[DFT (PBEsol)] In2GaN2As (C2), Se substituting for N (next to 2 Ga and 2 In), 1 in 10: lattice constant a = 5.285 Å, lattice constant b = 15.75 Å, lattice constant c = 3.717 Å, mean distance from the doped site to its 4 nearest neighbours = 2.664 Å, change in volume per atom = 4.559 %
[DFT (PBE)] CeLaTa2S2 (P4mm): lattice constant a = 3.895 Å, lattice constant c = 9.518 Å
[DFT-LDA] VN (vanadium nitride) (F-43m, #216): lattice constant a = 4.356 Å, density = 5.220 g/cm³, mean distance to the nearest neighbour = 1.886 Å, shortest distance between two atoms = 1.886 Å; vs observed: VN (cubic, Fm-3m): density 6.08 g/cm³ (theoretical density)
[PBE+D3(BJ)] TiZrHf2S8 (C2/m, #12): lattice constant a = 12.96 Å, lattice constant b = 3.555 Å, lattice constant c = 12.30 Å, density = 5.012 g/cm³, mean distance to the nearest neighbour = 2.491 Å, β of the conventional cell = 118.4 °